KNaZn₃O₄ [Cm], neutral vacant O site (next to 3 Zn), 27-atom cell
functional: DFT (r2SCAN)
mean outward shift of the defect site's first shell of neighbours: -0.218 Å
largest shift of a host atom: 0.649 Å

Al₅P₃Sb₂ [Imm2], neutral Al-on-P antisite defect (site 2 of 2), 50-atom cell
functional: DFT (r2SCAN)
mean outward shift of the defect site's first shell of neighbours: 0.143 Å
largest shift of a host atom: 0.221 Å

Sn2Ge5C [Pm], neutral Ge vacancy (site 4 of 5), 32-atom cell
functional: DFT (r2SCAN)
remark: doubtful: a label or description may not fit the structure that was computed
mean outward shift of the defect site's first shell of neighbours: -0.571 Å

In3Al3P5Sb [Cm], neutral Al vacancy (next to 3 P and 1 Sb), 36-atom cell
functional: DFT (r2SCAN)
mean outward shift of the defect site's first shell of neighbours: -0.503 Å
largest shift of a host atom: 2.191 Å

Ba₄N₂HBr [R-3m], neutral vacant H site, 32-atom cell
functional: hybrid DFT (HSE06)
mean outward shift of the defect site's first shell of neighbours: 0.040 Å
largest shift of a host atom: 0.042 Å

In₅As₃Sb₂ [C2/m], neutral As-on-In antisite defect (site 1 of 3), 30-atom cell
functional: DFT (r2SCAN)
mean outward shift of the defect site's first shell of neighbours: -0.072 Å
largest shift of a host atom: 0.287 Å

Ti₄AlC₂S [P-6m2], neutral vacant Al site, 32-atom cell
functional: DFT (r2SCAN)
mean outward shift of the defect site's first shell of neighbours: 0.012 Å
largest shift of a host atom: 0.062 Å

LaCu₁₀In [Pmmm], neutral vacant Cu site (site 3 of 5), 24-atom cell
functional: DFT (r2SCAN)
mean outward shift of the defect site's first shell of neighbours: -0.038 Å
largest shift of a host atom: 0.152 Å

Ta₄Mo₃Ir [Pmmm], neutral vacant Ta site (next to 8 Mo), 32-atom cell
functional: DFT (r2SCAN)
mean outward shift of the defect site's first shell of neighbours: -0.027 Å
largest shift of a host atom: 0.052 Å

Nb2Rh3Ni3 [Pmmm], neutral Rh-on-Ni antisite (next to 4 Nb, 4 Ni and 4 Rh), 32-atom cell
functional: DFT (r2SCAN)
mean outward shift of the defect site's first shell of neighbours: 0.028 Å
largest shift of a host atom: 0.044 Å

Pt₃CuAl₂ [P4/mmm], neutral vacant Cu site, 24-atom cell
functional: DFT (r2SCAN)
mean outward shift of the defect site's first shell of neighbours: -0.016 Å
largest shift of a host atom: 0.051 Å

Ba3Er2O5Cl2 [I4/mmm], neutral Ba vacancy (12-fold site), 24-atom cell
functional: DFT (PBEsol)
mean outward shift of the defect site's first shell of neighbours: 0.062 Å
largest shift of a host atom: 0.094 Å

Cd₃Zn₅S₂Te₆ [Cm], neutral vacant S site (next to 1 Cd and 3 Zn), 32-atom cell
functional: DFT (r2SCAN)
mean outward shift of the defect site's first shell of neighbours: 0.087 Å
largest shift of a host atom: 0.832 Å

Hg₂Zn₃Se₅ [Cm], neutral Hg-on-Se antisite defect (site 2 of 3), 30-atom cell
functional: hybrid DFT (HSE06)
mean outward shift of the defect site's first shell of neighbours: 0.068 Å
largest shift of a host atom: 0.805 Å

Au2Ag2In [R3m], neutral Au vacancy (next to 9 Au and 3 In), 35-atom cell
functional: DFT (r2SCAN)
mean outward shift of the defect site's first shell of neighbours: -0.063 Å
largest shift of a host atom: 0.085 Å

La₂Rh₄GaSn₃ [P-4m2], neutral vacant Rh site (site 2 of 3), 30-atom cell
functional: DFT (r2SCAN)
mean outward shift of the defect site's first shell of neighbours: -0.221 Å
largest shift of a host atom: 0.271 Å

BaBe2ZnB2O6F2 [P-3], neutral F vacancy, 42-atom cell
functional: DFT (r2SCAN)
mean outward shift of the defect site's first shell of neighbours: 0.044 Å
largest shift of a host atom: 0.044 Å

CsAgZrF₆ [P312], neutral vacant F site, 54-atom cell
functional: DFT (r2SCAN)
mean outward shift of the defect site's first shell of neighbours: 0.137 Å
largest shift of a host atom: 2.144 Å

CuI₃ [P-1], neutral vacant I site (site 3 of 3), 32-atom cell
functional: DFT (r2SCAN)
mean outward shift of the defect site's first shell of neighbours: 0.551 Å
largest shift of a host atom: 0.886 Å

Cd6SeTe5 [P1], neutral Te vacancy (site 4 of 5), 24-atom cell
functional: hybrid DFT (HSE06)
mean outward shift of the defect site's first shell of neighbours: -0.124 Å
largest shift of a host atom: 0.983 Å

Mg₄Pt₂PdAg [R-3m], neutral vacant Pd site, 32-atom cell
functional: DFT (r2SCAN)
mean outward shift of the defect site's first shell of neighbours: -0.056 Å
largest shift of a host atom: 0.084 Å

ScPt9Sn2 [P4/mmm], neutral Sc-on-Sn antisite, 24-atom cell
functional: DFT (r2SCAN)
mean outward shift of the defect site's first shell of neighbours: -0.019 Å
largest shift of a host atom: 0.030 Å

La₂Y₄Sn₃O₂ [I4/mmm], neutral vacant O site, 33-atom cell
functional: DFT (r2SCAN)
mean outward shift of the defect site's first shell of neighbours: 0.065 Å
largest shift of a host atom: 0.070 Å

Mn2PtNi5 [Pbam], neutral Pt-on-Mn antisite, 32-atom cell
functional: DFT (PBEsol)
mean outward shift of the defect site's first shell of neighbours: 0.027 Å
largest shift of a host atom: 0.052 Å